tetragonal In5Ti2 in P4/mbm, #127, Mn_Ti defect, 1 in every 8 substituted | PET-OMat-S (machine-learned potential) | substitution energy 1.03 eV
HfMoSb4 in Cm, As substituting for Sb (next to 3 Hf and 2 Mo), 1 in 32 | PBEsol | substitution energy -0.20 eV
monoclinic InBi3Se6 in Cm, #8, Si_Bi defect (site 1 of 3), 1 in every 9 substituted | r2SCAN+D3(BJ) | substitution energy 0.95 eV
tetragonal Ga5Mn2 in P4/mbm, #127, Mo_Mn defect, 1 in every 12 substituted | r2SCAN | substitution energy -0.18 eV
cubic OsYRa2O6 in Fm-3m, #225, Ba_Ra defect, 1 in every 8 substituted | PBEsol (remark: not the ground state) | substitution energy -0.33 eV
ThFe2Ge2 in I4/mmm, Bi substituting for Ge, 1 in 10 | PBEsol | substitution energy 2.04 eV
monoclinic CaMoO4 (calcium molybdate) in C2/c, #15, Re_Mo defect, 1 in every 4 substituted | r2SCAN+rVV10 | substitution energy 2.41 eV
orthorhombic P4N6O in Pnnm, #58, Sb_P defect (next to 4 N), 1 in every 16 substituted | PBEsol | substitution energy 4.32 eV
hexagonal lithium potassium sulfate, Cl_O defect (2-fold site), 1 in every 24 substituted | r2SCAN | substitution energy 3.16 eV
rhombohedral MoZrN2 in R-3, #148, Nb_Zr defect (site 2 of 2), 1 in every 12 substituted | TM (remark: doubtful: it includes the strain energy of another functional's geometry) | substitution energy 0.74 eV
monoclinic WCl3Br in C2/m, #12, I_Br defect, 1 in every 6 substituted | rVV10 | substitution energy 0.43 eV
tetragonal CaCsHF2 in P4/mmm, #123, Rb_Cs defect, 1 in every 8 substituted | LDA (remark: doubtful: it includes the strain energy of another functional's geometry) | substitution energy 0.21 eV
Bi4As2S3 in P-3m1, Ge substituting for As, 1 in 8 | SCAN (remark: doubtful: it includes the strain energy of another functional's geometry) | substitution energy 1.17 eV
trigonal Pt2SSeTe2 in P-3m1, #164, Br_S defect, 1 in every 6 substituted | HSE06+D3(BJ) (remark: doubtful: it includes the strain energy of another functional's geometry) | substitution energy 0.67 eV
tetragonal Be4NaAs3 in P4/mmm, #123, Hg_Na defect, 1 in every 8 substituted | r2SCAN+D3(BJ)-ATM | substitution energy 2.27 eV
hexagonal NiMoAs in P-62m, #189, Ge_As defect (3-fold site), 1 in every 9 substituted | PET-MAD-S 1.6 (machine-learned potential) | substitution energy 0.03 eV
trigonal InPbCsCl6 in P312, #149, Al_Pb defect, 1 in every 6 substituted | SevenNet-l3i5 (machine-learned potential) | substitution energy -1.28 eV
orthorhombic CrScMgS4 in Imma, #74, Zr_Sc defect, 1 in every 4 substituted | r2SCAN | substitution energy 1.19 eV
trigonal Al3InP2As2 in P3m1, #156, S_P defect (next to 1 Al and 3 In), 1 in every 18 substituted | r2SCAN+rVV10 | substitution energy 0.19 eV
FeGe2 in I4/mcm, Sc substituting for Ge, 1 in 16 | r2SCAN | substitution energy -1.57 eV
Hf4PdGa in P4/mcc, In substituting for Pd, 1 in 4 | PET-OMat-S (machine-learned potential) | substitution energy 1.70 eV
orthorhombic Al8Ir2V in Immm, #71, Ge_Al defect (next to 7 Al, 3 Ir and 1 V), 1 in every 32 substituted | SevenNet-l3i5 (machine-learned potential) | substitution energy 0.79 eV
wollastonite-type calcium metagermanate, Bi_Ca defect (site 3 of 3), 1 in every 6 substituted | PBEsol | substitution energy 6.21 eV
trigonal Pt6YB2 in P-31m, #162, Ga_B defect, 1 in every 6 substituted | PBEsol | substitution energy 1.62 eV